DFT results

Formula & Space group & lab value & Functional & Result \\
\hline
tetragonal MgBeGeSe4 & #82 & - & r²SCAN+rVV10 & formation energy from the elements -0.78 eV per atom \\
rhombohedral Sr3SnSe4 & #160 & - & DD-r²SCANH with spin-orbit coupling & energy by which the lowest direct gap exceeds the band gap with the DD-r2SCANH functional 0.00 eV \\
tetragonal SrMgHg2 & #123 & - & DFT (r2SCAN) & formation energy from the elements -0.40 eV per atom \\
monoclinic dibarium trisilicate & #14 & density 3.93 g/cm³ & DFT (r2SCAN) & D_calc 3.95 g/cm^3; energy above the convex hull of competing phases 0 meV atom⁻¹; E_coh 6.34 eV per atom \\